ωB97M-V/C-PCM//B3LYP-D4 run on the aqueous cleavage of the Si-O bond of SiF3-OSO2OH (a cluster model of SiO2 in sulfuric acid) by F⁻, 3 further explicit waters, etchant at 1 mol/L, associative path (remark: this method missed its lab check) finished: activation free energy at 25 °C (largest rise from the reactants or any earlier minimum) = 17.9 kJ/mol, log10 of the Eyring rate constant per bond (s⁻¹) at 25 °C and 1 M etchant = 9.6
harmonic transition-state theory on optB88-vdW//rev-vdW-DF2 run on dissociation of adsorbed CH3CH2C(O)CHCHCHCH into adsorbed CH3CH2C(O)CHCHCHC and H on Ru(0001) (remark: the same calculation in rev-vdW-DF2 missed its lab check on barriers) finished: log₁₀ of the forward rate constant k_f (s⁻¹) at 200 °C = 9.8, log₁₀ of the forward rate constant k_f (s⁻¹) at 300 °C = 10.3, log₁₀ of the forward rate constant k_f (s⁻¹) at 400 °C = 10.7, base-10 logarithm of the per-site reverse rate constant in s⁻¹ at 300 °C and unit coverages = 7.3
transition-state theory on rev-vdW-DF2//r2SCAN+rVV10 run on non-crystalline SiO2 with 4.1 surface OH groups per square nanometer, reaction Ru(tmm)(CO)3 → Ru(tmm)(CO)2* + CO (Ru(tmm)(CO)3 = tricarbonyl(trimethylenemethane)ruthenium) at a full inhibitor layer of CF3COOH (bound by CF3COOH + OH* → C2O2F3* + H2O; 3.4 per nm²), less one molecule per cell,, supercell area 1.45 nm², p_gas = 10 Pa (remark: not checked against measurements; an unconfirmed saddle; one patch of a glass that a learned potential made; the slab has a lower form; with estimated vibrations) finished: common logarithm of the forward reaction rate coefficient (per second, from the adsorbed state) at 250 °C = -6.3
DFT (r2SCAN) run on Si2Ti in Fddd, structure type C54, axis convention c > a > b, tensile axis [110], other σ_ij = 0 finished: interatomic distance for the most elongated Si–Si neighbor pair under 0% tensile strain = 2.791 Å, interatomic distance for the most elongated Si–Si neighbor pair under 1% tensile strain = 2.816 Å, interatomic distance for the most elongated Si–Si neighbor pair under 2.5% tensile strain = 2.855 Å, interatomic distance for the most elongated Si–Si neighbor pair under 5% tensile strain = 2.921 Å, interatomic distance for the most elongated Si–Si neighbor pair under 7.5% tensile strain = 2.990 Å, interatomic distance for the most elongated Si–Si neighbor pair under 10% tensile strain = 3.059 Å
scalar-relativistic r2SCAN run on an isolated pair of neutral Cd and Re atoms, lowest electronic state found, the interaction energy over the bare nuclei's repulsion (remark: not checked against measurements) finished: ratio of the interatomic potential to the unscreened nuclear Coulomb repulsion at 0.9 Å = 0.00748, ratio of the interatomic potential to the unscreened nuclear Coulomb repulsion at 1 Å = 0.00516
r2SCAN+rVV10 run on wurtzite AlN with Li on 4.17% of the cation sites and Ta on 4.17% of the cation sites, stress-free, one quasi-random Al44Li2Ta2N48 cell, single domain finished: clamped-ion piezoelectric stress constant e33 = -0.45 C m⁻², internal-strain contribution to the piezoelectric constant e33 = 2.21 C m⁻², C33 at fixed internal atomic coordinates = 453 GPa
hybrid DFT (HSE06) run on cubic O3Sc2 in Ia-3, zirconium incorporated on the scandium sublattice (Zr_{Sc}), ground-state structure at each charge state q (remark: not checked against measurements) finished: Ω_rel for q = +1 with E_F at the valence-band maximum = 1.7 Å3, Ω_rel for q = +1 with E_F at the conduction-band minimum = 3.0 Å3, (dE_f/dε_∥)_min over orientations, (001) biaxial strain, tension positive, q = +1, E_F = E_VBM = -26 meV/%, maximum dE_f/dε over defect orientations for biaxial tensile strain in the (001) plane, q = +1, E_F at the VBM = -19 meV/%, lowest slope of formation energy vs. tensile strain among defect orientations, uniaxial stress along [110], charge +1, Fermi level at the valence band maximum = -10 meV/%, strain coefficient of the formation energy (tension positive) for uniaxial loading along [110] with free lateral relaxation, most positive over orientations, charge +1, Fermi level at E_V = -7 meV/%
LAK on r2SCAN geometries run on a-InGaZnO (In:Ga:Zn = 1:2:1), O atom (bonded to 1 In, 1 Ga and 2 Zn; to 1 In, 1 Ga and 1 Zn without the defect; 2.83 Å from the defect) at an O vacancy holding one H (charge -1; as H on metal; the missing O was bonded to 3 In and 1 Ga; nearest metals Ga at 2.3 Å, In at 2.3 Å, In at 2.4 Å, In at 2.5 Å and Zn at 3.1 Å) (remark: such values missed their lab check; a learned potential made the glass; it may ionize in a larger cell; metals trap two of the electrons, and in HSE06 such forms are almost never as stable as charge +1; includes a lasting rearrangement of the glass) finished: ¹⁷O quadrupolar coupling constant C_Q = 2.67 MHz
HSE06 on r2SCAN geometries run on one excess Mo atom in amorphous Si-rich silicon nitride (SiN) hydrogenated to 13 at.% H, E_F halfway between the valence and conduction band edges (remark: not checked against measurements; the glass is a bond-switching model; no lower charge was tried) finished: most stable charge state = 0.00 e
DFT (r2SCAN) run on zeta-CoZn13, structure relaxed with r2SCAN, axes chosen so that a > b > c finished: ρλ (constant λ, from direction-averaged σ) = 17.8 ×10⁻¹⁶ Ω m²
harmonic transition-state theory on optB88-vdW//rev-vdW-DF2 run on splitting of adsorbed C2 into 2 adsorbed carbon atoms on the aluminum-terminated (100) face of RuAl (remark: the same calculation in rev-vdW-DF2 missed its lab check on barriers) finished: log₁₀ of the forward rate constant k_f (s⁻¹) at 200 °C = -11.8, log₁₀ of the forward rate constant k_f (s⁻¹) at 300 °C = -7.5, log₁₀ of the forward rate constant k_f (s⁻¹) at 400 °C = -4.5, base-10 logarithm of the per-site reverse rate constant in s⁻¹ at 300 °C and unit coverages = 2.5
HSE06 on r2SCAN geometries run on amorphous In-Ga-Zn oxide (In:Ga:Zn = 4:2:3), O atom (bonded to 3 In and 1 Zn; 3.77 Å from the defect) at interstitial H (charge -1; as a hydroxyl; nearest metals Zn at 2.7 Å, Ga at 2.7 Å, Zn at 2.7 Å, In at 2.8 Å and In at 3.0 Å) (remark: such values missed their lab check; a learned potential made the glass; metals trap two of the electrons, and in HSE06 such forms are almost never as stable as charge +1; includes a lasting rearrangement of the glass) finished: ¹⁷O quadrupolar coupling constant C_Q = 2.27 MHz